{"compound": "AsPSb2Sc4", "space_group": "P-3m1", "method": "MACE-MPA-0 (machine-learned potential)", "formation energy [eV atom⁻¹]": -1.2}
{"compound": "Li2SnZn", "space_group": "F-43m", "method": "PBEsol", "formation energy [eV atom⁻¹]": -0.3}
{"compound": "Pt6InSb", "space_group": "P4/mmm", "method": "TPSS", "remark": "doubtful: it includes the strain energy of another functional's geometry", "formation energy [eV atom⁻¹]": -0.3}
{"compound": "plutonium monobismuthide", "space_group": "Fm-3m", "method": "MS1", "formation energy [eV atom⁻¹]": -0.4, "measured": "formation enthalpy -117 kJ/mol (298 K)"}
{"compound": "La2Ni4PdSi3", "space_group": "P-4m2", "method": "SevenNet-l3i5 (machine-learned potential)", "formation energy [eV atom⁻¹]": -0.7}
{"compound": "V5W3", "space_group": "P4/mmm", "method": "SevenNet-l3i5 (machine-learned potential)", "formation energy [eV atom⁻¹]": -0.1}
{"compound": "AgAu3In2", "space_group": "P3m1", "method": "LDA", "remark": "doubtful: it includes the strain energy of another functional's geometry", "formation energy [eV atom⁻¹]": 0.0}
{"compound": "Ag5Mg4Sr", "space_group": "P4/mmm", "method": "PET-OMat-S (machine-learned potential)", "formation energy [eV atom⁻¹]": -0.2}
{"compound": "FeNiPt2", "space_group": "Pmmm", "method": "PET-OMat-S (machine-learned potential)", "formation energy [eV atom⁻¹]": -0.2}
{"compound": "Al4Co2Fe", "space_group": "I4/mmm", "method": "RPA@PBEsol", "remark": "doubtful: it includes the strain energy of another functional's geometry", "formation energy [eV atom⁻¹]": -0.3}
{"compound": "Cl4MgMn", "space_group": "P2/m", "method": "rev-vdW-DF2", "formation energy [eV atom⁻¹]": -1.6}
{"compound": "As4BGa4N", "space_group": "Imm2", "method": "PBEsol", "formation energy [eV atom⁻¹]": 0.0}
{"compound": "AlPO4", "space_group": "Cmcm", "method": "SCAN", "remark": "doubtful: it includes the strain energy of another functional's geometry", "formation energy [eV atom⁻¹]": -2.9, "measured": "AlPO4 (phase not stated): formation enthalpy -1733.8 kJ/mol (single crystal, 298 K)"}
{"compound": "Br6IK", "space_group": "P-1", "method": "WC", "remark": "doubtful: it includes the strain energy of another functional's geometry", "formation energy [eV atom⁻¹]": -0.7}
{"compound": "CoCuP2Y", "space_group": "I-4m2", "method": "PET-OMat-S (machine-learned potential)", "formation energy [eV atom⁻¹]": -0.8}
{"compound": "LaInSe3", "space_group": "R3m", "method": "r2SCAN+D3(BJ)", "formation energy [eV atom⁻¹]": -1.4}